DFT results

HgIn₄Sb₄Se (space group No. 160) | r2SCAN meta-GGA | lowest ω_opt(Γ) (< 0 if imaginary): 18.25 1/cm
AsBaO₈PZr (space group No. 8), (001)-plane biaxial strain: -1.6% | DFT (PBEsol) | lowest ω_opt(Γ) (< 0 if imaginary): -46.58 1/cm | mean high-frequency relative permittivity: 3.256 | polarization-averaged long-wavelength refractive index: 1.804
Co₃MoTi₄ (space group No. 123) | PET-OMat-S (machine-learned potential) | lowest ω_opt(Γ) (< 0 if imaginary): 73.78 1/cm
CuGaHg₂Te₄ (space group No. 82) | PET-OMat-S (machine-learned potential) | lowest ω_opt(Γ) (< 0 if imaginary): 27.19 1/cm | directionally averaged lattice thermal conductivity κ_L at 300 K: 1.293 W m-1 K-1 | lattice contribution to the thermal conductivity normal to the c axis at 300 K: 1.308 W m-1 K-1 | lattice thermal conductivity parallel to c (300 K): 1.262 W m-1 K-1 | Tr(κ_L)/3 at 300 K with zero isotopic mass variance: 1.297 W m-1 K-1
GaSb₄Y₂ (space group No. 115) | DFT (PBEsol) | lowest ω_opt(Γ) (< 0 if imaginary): 54.33 1/cm | ρ_ph(300 K) in the ab plane: 20.21 micro-ohm cm | c-axis ρ_e-ph at 300 K: 140.9 micro-ohm cm | λ: 0.728 | electron mean free path at 300 K: 9.582 nm
In₄PSb₃ (space group No. 156), same cell size and shape as In₄AsSb₃ | DFT (PBEsol) | lowest ω_opt(Γ) (< 0 if imaginary): 28.56 1/cm
Al₅CuRu₄ (space group No. 187) | MACE-MPA-0 (machine-learned potential) | lowest ω_opt(Γ) (< 0 if imaginary): 53.95 1/cm
CCaCsFO₃ (space group No. 187), same cell size and shape as CsPbCO₃F | r2SCAN meta-GGA | lowest ω_opt(Γ) (< 0 if imaginary): -145.9 1/cm | mean high-frequency relative permittivity: 2.402 | polarization-averaged long-wavelength refractive index: 1.550 | signed birefringence (n_ε − n_ω): -0.106
GaHf₄Pb (space group No. 97), same cell size and shape as Hf₄AlPb | r2SCAN meta-GGA | lowest ω_opt(Γ) (< 0 if imaginary): 56.52 1/cm
HfMoS₃Te (space group No. 156) | rev-vdW-DF2 | lowest ω_opt(Γ) (< 0 if imaginary): 26.28 1/cm
CInTiW (space group No. 187) | DFT (PBEsol) | lowest ω_opt(Γ) (< 0 if imaginary): 59.42 1/cm | ρ_ph(300 K) in the ab plane: 33.98 micro-ohm cm | c-axis ρ_e-ph at 300 K: 54.88 micro-ohm cm | λ: 0.382 | electron mean free path at 300 K: 4.470 nm
GaMn₂Y₂ (space group No. 65) | MACE-MPA-0 (machine-learned potential) | lowest ω_opt(Γ) (< 0 if imaginary): 88.20 1/cm
Zr2N2O (space group C2/m) | DFT (PBEsol) | lowest ω_opt(Γ) (< 0 if imaginary): 131.3 1/cm
AuGaSe₂ (space group No. 84), (110)-plane biaxial strain: +2% | DFT (PBEsol) | lowest ω_opt(Γ) (< 0 if imaginary): 41.36 1/cm
Hg2Zn4TeSSe4 (space group C2), +1.2% shear strain between [100] and [010] | PET-MAD-S 1.6 (machine-learned potential) | lowest ω_opt(Γ) (< 0 if imaginary): 27.91 1/cm
Y3AsTe2 (space group P-3m1), +1.5% biaxial strain in the (0001) plane, other dimensions held | HSE06 hybrid DFT | lowest ω_opt(Γ) (< 0 if imaginary): 77.94 1/cm